- bilayer of BiTeI (I-Bi-Te from the bottom) on BiTeI (Te-Bi-I from the bottom) in AbC CbA stacking, sites lettered from the bottom, anions in capitals: LDA (remark: not checked against measurements) E − E(AbC AcB) 72.65 meV per unit cell, distance from the top atomic plane of the lower layer to the bottom atomic plane of the upper layer 3.849 Å
- HfSSe monolayer (Se-Hf-S from the bottom) on HfS<sub>2</sub>, the upper layer displaced by 5/6 of the long diagonal of the cell relative to AbC CbA stacking, sites lettered from the bottom, anions in capitals, strained to a common lattice, AbC AcB is at 1/3: r2SCAN+rVV10 (remark: not checked against measurements) E − E(AbC AcB) 39.69 meV per unit cell, distance from the top atomic plane of the lower layer to the bottom atomic plane of the upper layer 3.442 Å, potential step ΔV (upper minus lower vacuum) 37.4 mV
- bilayer GeI<sub>2</sub> (antiparallel, midway between AbC AcB and AbC BaC), sites lettered from the bottom, anions in capitals: rev-vdW-DF2 (remark: not checked against measurements; sensitive to the choice of valence shells) E − E(AbC AcB) 16.97 meV per unit cell, distance from the top atomic plane of the lower layer to the bottom atomic plane of the upper layer 3.510 Å
- a bilayer of HfSSe (Se-Hf-S from the bottom) on SnS2 in AbC CbA stacking, sites lettered from the bottom, anions in capitals, strained to a common lattice: LDA (remark: not checked against measurements) E − E(AbC AcB) 60.99 meV per unit cell, distance from the top atomic plane of the lower layer to the bottom atomic plane of the upper layer 3.557 Å, potential step ΔV (upper minus lower vacuum) -35.9 mV